Calculated properties

[r²SCAN] Sr3AsBr3 in #221: magnetic moment = 0.00 μB per atom
[r²SCAN] Ti3Ru6AlSi2 in #12: magnetic moment = 0.00 μB per atom
[r²SCAN] La12ZrPd12Sn11 in #38: magnetic moment = 0.01 μB per atom
[r²SCAN+U+rVV10] CuMg(OH)4 in #14: magnetic moment = 0.00 μB per atom
[r²SCAN] Co3Ga7 in #229: magnetic moment = 0.00 μB per atom
[r²SCAN] BaPt3O6 in #65: magnetic moment = 0.00 μB per atom
[r²SCAN] AgIn5Hf2(BO3)8 in #176: magnetic moment = 0.00 μB per atom
[r²SCAN] ZnTaNbO6 in #18: magnetic moment = 0.00 μB per atom
[GGA-PBEsol] CaTi4Mo4Sn3B12 in #164: magnetic moment = 0.00 μB per atom
[r²SCAN] ε-iron carbide: magnetic moment = 1.75 μB per atom; vs expt.: Fe3C (cementite, Pnma): saturation moment per atom 1.2 μB (291 K, average per Fe atom at 18 C)
[r²SCAN] Hf3Sn2B3 in Imma: magnetic moment = 0.00 μB per atom
[r²SCAN] MgSnF4 in #52: magnetic moment = 0.00 μB per atom
[r²SCAN+rVV10] Bi2Sb2S3 in R-3m: magnetic moment = 0.00 μB per atom
[r²SCAN] Ag7CuMnGa7O8S8 in #1 (remark: the magnetic order is undecided): magnetic moment = 0.12 μB per atom
[r²SCAN+U] Co3Ge5Sb2O20 in #35: magnetic moment = 0.00 μB per atom
[r²SCAN+rVV10] Sr4Ta4O13(O2) in #8: magnetic moment = 0.00 μB per atom